Formula; Symmetry; Functional; Remark; Result
monoclinic CoO2Zn; Cm; DFT-PBEsol; -; "shortest O nearest-neighbour distance 1.927 Å; d_max from O to its first coordination shell 2.001 Å"
monoclinic Al3GaO6; Cm; DFT-PBE; -; "shortest O nearest-neighbour distance 1.773 Å; d_max from O to its first coordination shell 2.084 Å"
monoclinic AlCu2InO4; C2/m; DFT-PBEsol; -; "shortest O nearest-neighbour distance 1.837 Å; d_max from O to its first coordination shell 2.183 Å"
H2CdO2; Cm; DFT-PBEsol; doubtful; shortest O nearest-neighbour distance 0.987 Å